First-principles data

Task: estimate the HSE06+BSE result for Cs2InCl5 [P4/mmm] (+1% uniaxial strain along [100], other dimensions held).
Answer: binding energy of the lowest direct exciton 1.381 eV and refractive index at 589 nm with excitons 1.784

Task: estimate the HSE06+BSE result for bismuth orthoniobate (BiNbO₄) [I4₁/a, #88].
Answer: binding energy of the lowest direct exciton 0.407 eV, energy of the lowest bright exciton 3.955 eV and refractive index at 589 nm with excitons 2.517

Q: What does HSE06+BSE give for silver(I) cyanide (AgCN) [P6mm, #183]?
A: The binding energy of the lowest direct exciton is 0.729 eV, the energy of the lowest bright exciton is 3.447 eV, the onset of strong absorption (10 per μm) is 3.245 eV, the reflectance at 589 nm is 13.02 % and the refractive index at 589 nm is 2.129.
Experiment gives AgCN (trigonal, R3m) a refractive index of 1.94 (at 589 nm, along c).

Q: What does G0W0+BSE give for La₄Y₃AlO₁₂ [P1̄, #2] ((100) in-plane biaxial strain of +2.4%) (remark: doubtful)?
A: The binding energy of the lowest direct exciton is 0.676 eV, the energy of the lowest bright exciton is 6.079 eV and the refractive index at 589 nm with excitons is 2.040.

Task: estimate the HSE06+BSE result for cadmium hexafluorozirconate (CdZrF₆) [P3̄1c, #163] (fixed ZnZrF₆ cell).
Answer: binding energy of the lowest direct exciton 1.775 eV, energy of the lowest bright exciton 6.422 eV and refractive index at 589 nm with excitons 1.621

Q: What does HSE06+BSE give for LiH₃O₂ [C2/m, #12] ((001) in-plane biaxial strain of -1.5%)?
A: The binding energy of the lowest direct exciton is 1.288 eV, the energy of the lowest bright exciton is 5.827 eV and the refractive index at 589 nm with excitons is 1.581.
Experimentally, unstrained LiH3O2 (monoclinic, C2/m) has a refractive index of 1.46 (at 589 nm, least principal value, 298 K).

Q: What does HSE06+BSE give for MgLa₂SnO₆ [R3̄, #148] (fixed MgLa₂VO₆ cell) (remark: doubtful)?
A: The binding energy of the lowest direct exciton is 0.750 eV, the energy of the lowest bright exciton is 5.720 eV and the refractive index at 589 nm with excitons is 2.049.

Q: What does HSE06+BSE give for SrB₂O₃F₂ [P31m, #157]?
A: The binding energy of the lowest direct exciton is 0.861 eV, the energy of the lowest bright exciton is 8.217 eV and the refractive index at 589 nm with excitons is 1.663.

Q: What does HSE06+BSE give for Sr₂HfZrF₁₂ [C222, #21] (fixed Ba₂HfZrF₁₂ cell)?
A: The binding energy of the lowest direct exciton is 2.620 eV, the energy of the lowest bright exciton is 6.483 eV and the refractive index at 589 nm with excitons is 1.589.

Task: estimate the HSE06+BSE result for BaTiAs2O8 [P-3].
Answer: binding energy of the lowest direct exciton 1.063 eV, energy of the lowest bright exciton 4.138 eV and refractive index at 589 nm with excitons 2.054

Q: What does HSE06+BSE give for CaGaF₅ [C2/m, #12]?
A: The binding energy of the lowest direct exciton is 2.164 eV, the energy of the lowest bright exciton is 6.569 eV and the refractive index at 589 nm with excitons is 1.448.

Q: What does HSE06+BSE give for C₄H₈N₃O₄P [P1, #1] (P = 4.5 GPa)?
A: The binding energy of the lowest direct exciton is 1.260 eV, the energy of the lowest bright exciton is 3.271 eV and the refractive index at 589 nm with excitons is 1.938.

Q: What does HSE06+BSE give for C₆H₆In₂F₂O₄ [P1̄, #2] (P = 1 GPa)?
A: The binding energy of the lowest direct exciton is 1.131 eV, the energy of the lowest bright exciton is 3.247 eV and the refractive index at 589 nm with excitons is 1.954.

Task: estimate the HSE06+BSE result for C₄H₅N₃O₂ [P1, #1].
Answer: binding energy of the lowest direct exciton 2.698 eV and energy of the lowest bright exciton 2.271 eV

Task: estimate the HSE06+BSE result for C4H4N8 [P21/c] (at 1.5 GPa).
Answer: binding energy of the lowest direct exciton 1.492 eV and energy of the lowest bright exciton 2.527 eV

Task: estimate the HSE06+BSE result for In₂PbMnCl₆ [R3̄, #148].
Answer: binding energy of the lowest direct exciton 0.619 eV and refractive index at 589 nm with excitons 2.219